{"formula": "amorphous multicomponent oxide with In, Ga and Zn cations in a mole ratio of 3:1:1", "case": "Ga atom (bonded to 4 O; to 5 O without the defect; 3.98 Å from the defect) at an O vacancy (charge 0; the missing O was bonded to 2 In and 1 Zn; nearest metals In at 2.0 Å, Zn at 2.1 Å, In at 2.6 Å, In at 2.7 Å and Ga at 3.4 Å)", "xc": "LAK on r²SCAN geometries", "remark": "such values missed their lab check; a learned potential made the glass; it may ionize in a larger cell; the sign means little, as η is near 1", "C_Q(⁷¹Ga) [MHz]": 13.6}
{"formula": "polar orthorhombic (Pca21) ZrO2 with Sc on 6.25% of the cation sites and compensating vacancies on 1.56% of the O sites", "case": "(111) film at -2% biaxial strain, one quasi-random Zr30Sc2O63 cell, single domain, axis 1 the long one and 3 along the polarization as counted from fluorite", "xc": "PBEsol", "remark": "not checked against measurements", "elastic stiffness constant C44 [GPa]": 78, "elastic stiffness constant C55 [GPa]": 85, "elastic stiffness constant C66 [GPa]": 117}
{"formula": "BBr3/hydroxylated α-Al2O3(0001), bridging OH density 15.3 nm⁻²", "case": "associative (non-dissociative) adsorption at 0.73 nm⁻²", "xc": "r²SCAN+rVV10", "remark": "a bond of the surface opens", "shortest B-O bond length between adsorbate and surface [angstrom]": 1.45, "shortest H-bond distance r(H···Br), surface O-H donor [angstrom]": 2.22, "largest B-Br bond length change upon adsorption [angstrom]": 0.170}
{"formula": "the gas-phase reaction WF6 + Si(OH)(CH3)(OSiH3)2 → W(OSi(CH3)(OSiH3)2)F5 + HF", "case": "second reactant: a molecular model of a silanol beside a methyl; surface modeled: a low-k organosilicate", "xc": "ωB97X-D3(BJ)", "length of the reacting W–F bond in the first reactant [angstrom]": 1.84, "Mayer bond order in reactant 1 of the W–F bond involved in the reaction": 1.09, "q(W) (Hirshfeld, reactant 1) [e]": 0.99, "bond distance d(H–O) (reactant 2, reacting bond) [angstrom]": 0.96, "MBO of the reacting H–O bond in reactant 2": 0.93}
{"formula": "one Cu atom on suspended single-layer 1H-MoSe2 with a vacancy cluster of one Mo plus three nearest-neighbour Se atoms, cut from the top face", "xc": "HSE06+rVV10 on r²SCAN+rVV10 geometries", "remark": "the same calculation in r2SCAN+rVV10 missed its lab check", "binding energy at the most stable site, relative to the free atom (positive = bound) [eV]": 3.61, "saddle-point energy for permeation relative to the free atom [eV]": -3.60, "ΔE at the most stable site, relative to an adatom on the defect-free sheet [eV]": -2.35, "E_TS for penetration vs. adatom on the pristine sheet [eV]": -2.34}
{"formula": "aqueous half-reaction [Pd(OH)4(H2O)2] + 2 e⁻ ⇌ [Pd(OH)4]²⁻ + 2 H2O", "xc": "PBE0-D3(BJ)/SMD//B3LYP-D4 with 12 explicit outer waters", "remark": "the method's mean absolute error on like measurements is 0.19 V", "standard reduction potential on the SHE scale [V]": 1.01}
{"formula": "a-In-Ga-O (cation ratio In:Ga = 1:5)", "case": "Ga atom (bonded to 5 O at 1.85 to 2.08 Å), pristine, quenched model 2", "xc": "HSE06 on r²SCAN geometries", "remark": "such values missed their lab check; a learned potential made the glass", "C_Q(⁷¹Ga) [MHz]": -12.9}
{"formula": "amorphous InGaZnO4 with 6.9 OH per nm²", "case": "O atom (bonded to C and Al, and to Ga of the surface) of intact adsorbed AlMe2(OiPr), coverage 0.86 per nm²", "xc": "r²SCAN+rVV10", "remark": "one small patch, and a learned potential made the glass; the surface is metastable, as it has a lower form; a bond of the surface opens", "d(O–C) [angstrom]": 1.45, "d(O–Al) [angstrom]": 1.85, "adsorbate–surface O–Ga bond length [angstrom]": 1.89, "height above the topmost non-hydrogen atom of the adsorbate-free surface [angstrom]": 0.6}
{"formula": "gaseous AlMe2(OEt)", "case": "name: ethoxodimethylaluminium", "xc": "ωB97M-V without VV10//ωB97X-D3(BJ)", "remark": "not checked against measurements", "average static electronic dipole polarizability [Å3]": 12.0}
{"formula": "tetragonal Ti2N", "sg": "P4_2/mnm", "case": "silicon incorporated on the nitrogen sublattice", "xc": "r2SCAN", "remark": "not checked against measurements", "dissolution energy of Si with bulk Si and N2 as reference states [eV]": 5.51}
{"formula": "CH2CH2I(ads) → CH2CHI(ads) + H(ads) on the Ir(111) surface", "xc": "optB88-vdW//rev-vdW-DF2", "remark": "the same calculation in rev-vdW-DF2 missed its lab check", "transition-state energy relative to the adsorbed reactant [eV]": 1.27}
{"formula": "TaN(001)/amorphous Al2O3/TaN(001) with an excess of 4.8 O atoms nm⁻²", "case": "N atom (bonded to 6 Ta at 2.17 to 2.27 Å; 4.4 Å into the electrode from the electrode's outer plane) in a stack", "xc": "r²SCAN ΔSCF", "remark": "atoms' shifts narrowly missed their lab check; one small model of the interface; the stack has a lower, rebuilt form", "N 1s CEBE (zero at E_F, scale calibrated to one measured line) [eV]": 398.14, "N 1s CLS vs. mean BE inside the electrode [eV]": -0.01}